r²SCAN+rVV10 predicts that RbCu2TaSe4 (Ama2) has a hole mass (along a) of 0.61 m_e, a hole mass (along c) of 2.8 m_e and a hole mass (along b) of 2.9 m_e.
r2SCAN gives Bi$_2$GdLi$_2$Na (P$\bar{3}$m1) a hole mass (in the ab plane) of 1.1 m_e and a hole mass (along c) of 0.12 m_e.
r2SCAN gives BrCl$_2$CuLi$_2$ (Cmc2$_1$) a hole mass (along c) of 5.3 m_e and a hole mass (along b) of 48 m_e.
r2SCAN predicts that AlO$_4$V (C222$_1$) has a hole mass (along c) of 2.0 m_e, a hole mass (along b) of 2.2 m_e and a hole mass (along a) of 2.2 m_e.
r²SCAN+rVV10 gives HgNF (P21/c) a hole mass (along b) of 0.46 m_e, a hole mass (at 14° from c) of 3.5 m_e and a hole mass (at 14° from the normal to the bc plane) of 9.8 m_e.
r²SCAN+rVV10 predicts that Br$_2$La$_2$Pb (P$\bar{3}$m1) has a hole mass (in the ab plane) of 0.89 m_e and a hole mass (along c) of 11 m_e.
r2SCAN predicts that Bi$_2$O$_5$Ti (Cmcm) has a hole mass (along c) of 0.81 m_e, a hole mass (along a) of 0.96 m_e and a hole mass (along b) of 1.8 m_e.
r²SCAN+rVV10 gives F$_{10}$SbTa (P$\bar{1}$) a hole mass (at 6° from a) of 12 m_e and a hole mass (at 7° from the normal to the ac plane) of 19 m_e.
r²SCAN+rVV10 predicts that Br$_6$RuSe$_2$ (C2/m) has a hole mass (along c) of 1.5 m_e, a hole mass (along b) of 1.6 m_e and a hole mass (normal to the bc plane) of 2.3 m_e.
r2SCAN predicts that Ca2Pb3(AsO4)3Cl (P63/m) has a hole mass (in the ab plane) of 6.6 m_e and a hole mass (along c) of 0.84 m_e.
r²SCAN+rVV10 predicts that Ag$_5$Br$_8$Ga (I$\bar{4}$m2) has a hole mass (in the ab plane) of 1.6 m_e and a hole mass (along c) of 4.4 m_e.
r²SCAN+rVV10 gives NdSe$_4$SmTl$_2$ (P2/m) a hole mass (normal to the ab plane) of 0.18 m_e, a hole mass (along a) of 0.39 m_e and a hole mass (along b) of 0.39 m_e.
r2SCAN gives BaO$_8$P$_2$Si (R$\bar{3}$m) a hole mass (in the ab plane) of 2.1 m_e and a hole mass (along c) of 4.3 m_e.
r²SCAN+rVV10 predicts that AuBr$_2$Cl$_4$CuRb$_2$ (I4/mmm) has a hole mass (in the ab plane) of 0.28 m_e and a hole mass (along c) of 0.58 m_e.
r2SCAN gives FeKS$_2$ (C2/c) a hole mass (at 13° from c) of 0.76 m_e, a hole mass (along b) of 1.4 m_e and a hole mass (at 13° from the normal to the bc plane) of 6.1 m_e.
r²SCAN+rVV10 predicts that CuC8H16S4I (I4) has a hole mass (in the ab plane) of 33 m_e.
r²SCAN+rVV10 gives C21H14N2OS (P-1) a hole mass (at 14° from a) of 4.9 m_e, a hole mass (at 8° from [1−11]) of 6.6 m_e and a hole mass (at 26° from [011]) of 38 m_e.
r2SCAN predicts that NZP-type BaO$_{24}$P$_6$Zr$_4$ has a hole mass (in the ab plane) of 21 m_e and a hole mass (along c) of 16 m_e.
r²SCAN+rVV10 predicts that C$_{19}$H$_{15}$N$_3$ (P$\bar{1}$) has a hole mass (at 11° from [101]) of 4.9 m_e, a hole mass (at 26° from [01−1]) of 14 m_e and a hole mass (at 23° from [1−1−1]) of 22 m_e.
r²SCAN+rVV10 predicts that GaF$_3$·3H$_2$O (R3m) has a hole mass (in the ab plane) of 17 m_e and a hole mass (along c) of 2.6 m_e.
r2SCAN gives Ga$_3$LaO$_7$Sr (Cmm2) a hole mass (along a) of 1.2 m_e, a hole mass (along b) of 4.8 m_e and a hole mass (along c) of 5.9 m_e.
r²SCAN+U+rVV10 predicts that CoInCl6 (C2) has a hole mass (along [101]) of 1.7 m_e, a hole mass (along b) of 6.0 m_e and a hole mass (along [10−1]) of 19 m_e.
r2SCAN predicts that AgS$_7$SiY$_3$ (P6$_3$) has a hole mass (in the ab plane) of 0.89 m_e and a hole mass (along c) of 3.3 m_e.
r2SCAN predicts that Cs2Pa(BO3)2 (R-3m) has a hole mass (along c) of 35 m_e.
r²SCAN+rVV10 gives Rb3BaMg2Cl9 (P-3m1) a hole mass (in the ab plane) of 2.2 m_e and a hole mass (along c) of 6.3 m_e.
r2SCAN predicts that HfLi$_2$MgO$_4$ (I$\bar{4}$m2) has a hole mass (in the ab plane) of 1.1 m_e.
r²SCAN+rVV10 gives C$_{10}$H$_{12}$I$_4$N$_2$Pb (P2$_1$/c) a hole mass (at 3° from c) of 0.50 m_e, a hole mass (along b) of 0.51 m_e and a hole mass (at 3° from the normal to the bc plane) of 1.4 m_e.
r²SCAN+rVV10 predicts that CrCsGeTe$_3$ (P2$_1$/m) has a hole mass (along b) of 0.29 m_e, a hole mass (at 3° from [101]) of 1.5 m_e and a hole mass (at 9° from [10−1]) of 15 m_e.
r2SCAN predicts that Ag$_2$Cu$_3$F$_8$ (C2/m) has a hole mass (at 19° from [10−1]) of 1.0 m_e, a hole mass (along b) of 4.6 m_e and a hole mass (at 14° from [101]) of 26 m_e.
r2SCAN gives ordered Ba$_{0.5}$Sr$_{0.5}$SO$_4$ (P$\bar{3}$m1) a hole mass (in the ab plane) of 2.1 m_e.
r²SCAN+rVV10 gives Sb$_2$Se$_5$Sn (P1) a hole mass (at 8° from c) of 0.47 m_e, a hole mass (at 8° from a) of 2.8 m_e and a hole mass (at 4° from the normal to the ac plane) of 9.8 m_e.
r2SCAN gives BiLi$_2$S$_3$ (P$\bar{1}$) a hole mass (at 6° from [1−1−1]) of 0.36 m_e, a hole mass (at 10° from [1−11]) of 0.64 m_e and a hole mass (at 16° from [11−1]) of 4.6 m_e.